Formula; Space group; Functional; Result
La2NiPd; P2_1/m, monoclinic; r2SCAN; "elastic constant (C11) 75.2 GPa; elastic constant (C12) 63.4 GPa; elastic constant (C13) 52.8 GPa; elastic constant (C22) 80.6 GPa; elastic constant (C23) 54.4 GPa; elastic constant (C33) 86.5 GPa"
Ba2Zn3Si; Fmmm, orthorhombic; r2SCAN; "elastic constant (C11) 66.3 GPa; elastic constant (C12) 29.6 GPa; elastic constant (C13) 21.9 GPa; elastic constant (C22) 54.1 GPa; elastic constant (C23) 21.9 GPa; elastic constant (C33) 75.5 GPa"
Ti4AlSiN2; P-6m2, hexagonal; r2SCAN; "elastic constant (C11) 322 GPa; elastic constant (C12) 83.0 GPa; elastic constant (C13) 115 GPa; elastic constant (C33) 337 GPa; elastic constant (C44) 149 GPa"
ScMnCu4Ga2; P4/mmm, tetragonal; r2SCAN; "elastic constant (C11) 214 GPa; elastic constant (C12) 42.8 GPa; elastic constant (C13) 107 GPa; elastic constant (C33) 146 GPa; elastic constant (C44) 79.6 GPa; elastic constant (C66) 19.4 GPa"
Sn5TeSe4; I4; r2SCAN+rVV10; elastic constant (C16) -21.5 GPa
WMo3Te2Se2S4; P3m1, trigonal; r2SCAN+rVV10; "elastic constant (C11) 194 GPa; elastic constant (C12) 54.3 GPa; elastic constant (C13) 11.3 GPa; elastic constant (C33) 50.2 GPa; elastic constant (C44) 15.6 GPa; elastic constant (C14) -0.2 GPa"
SrCaSi; P4/nmm, tetragonal; r2SCAN; "elastic constant (C11) 69.9 GPa; elastic constant (C12) 3.2 GPa; elastic constant (C13) 26.4 GPa; elastic constant (C33) 63.4 GPa; elastic constant (C44) 18.1 GPa; elastic constant (C66) 22.9 GPa"
C4H4Mn3O10P2; P-1, triclinic; r2SCAN+U+rVV10; "elastic constant (C11) 112 GPa; elastic constant (C12) 34.4 GPa; elastic constant (C13) 54.6 GPa; elastic constant (C22) 55.3 GPa; elastic constant (C23) 33.6 GPa; elastic constant (C33) 103 GPa"
EuCuSn2; Cmcm; r2SCAN; "elastic constant (C44) 40.1 GPa; elastic constant (C55) 39.1 GPa; elastic constant (C66) 25.1 GPa"
C9H16N2O3; P-1; r2SCAN+rVV10; "elastic constant (C24) -0.6 GPa; elastic constant (C25) -1.2 GPa; elastic constant (C26) -1.1 GPa; elastic constant (C34) -1.3 GPa; elastic constant (C35) 3.2 GPa; elastic constant (C36) -3.0 GPa"
wolframite-type ScTaO4; -; r2SCAN; elastic constant (C46) -19.1 GPa
Ca3YSe4; Cmmm; r2SCAN+rVV10; "elastic constant (C44) 30.7 GPa; elastic constant (C55) 65.0 GPa; elastic constant (C66) 30.7 GPa"
delafossite AgScO2; R-3m, rhombohedral; r2SCAN; "elastic constant (C11) 217 GPa; elastic constant (C12) 69.2 GPa; elastic constant (C13) 84.1 GPa; elastic constant (C33) 355 GPa; elastic constant (C44) 11.3 GPa; elastic constant (C14) -0.2 GPa"
Ag2Hg2Te3O12; P21/c; r2SCAN; elastic constant (C46) 4.5 GPa
Cr2Rh5Ir; Amm2, orthorhombic; r2SCAN; "elastic constant (C11) 453 GPa; elastic constant (C12) 135 GPa; elastic constant (C13) 137 GPa; elastic constant (C22) 442 GPa; elastic constant (C23) 153 GPa; elastic constant (C33) 446 GPa"
Ba4Au3Sn; Pmm2; r2SCAN; "elastic constant (C11) 41.0 GPa; elastic constant (C12) 26.4 GPa; elastic constant (C13) 29.1 GPa; elastic constant (C22) 51.1 GPa; elastic constant (C23) 21.1 GPa; elastic constant (C33) 45.0 GPa"